{"compound": "hydroxylated α-cristobalite SiO2(101) (single silanols, 4.9 OH/nm²)", "system": "band of the bend of OH bonded to Hf (one mode per cell) at the reacting site before the step O-Hf(C5H5)(NMe2)(OH)* + H2O → O-Hf(C5H5)(OH)2* + HNMe2 (earlier: HfCp(NMe2)3 binds at O-H and loses NMe2 as HNMe2, then H2O replaces the grafted group's NMe2 with OH, releasing HNMe2), supercell cross-section 1.6 nm²", "method": "r2SCAN+rVV10", "remark": "such values missed their lab check in r2SCAN+rVV10; less sure, as it couples to atoms that were held", "harmonic vibrational frequency [1/cm]": 741, "ω_harm (D in place of H) [1/cm]": 533}